Crystal; Space group; Functional; Result
Y4InGa3; Pmm2, #25; r2SCAN meta-GGA; ΔHf -0.71 eV atom⁻¹
Hf2Rh2SbAs; Pm, #6; r2SCAN meta-GGA; "shortest Hf–Rh distance 2.59 angstrom; shortest Rh–As distance 2.61 angstrom; shortest Rh–Sb distance 2.67 angstrom"
BaLaGaO4; P212121, #19; r2SCAN meta-GGA; "average partial charge on barium by Bader partitioning 1.56 e; average partial charge on lanthanum by Bader partitioning 2.16 e; average partial charge on gallium by Bader partitioning 1.83 e; average partial charge on oxygen by Bader partitioning -1.39 e"
Ba4PtAu; C2/c; r²SCAN+rVV10; "shortest Ba–Pt distance 3.06 angstrom; shortest Ba–Au distance 3.20 angstrom"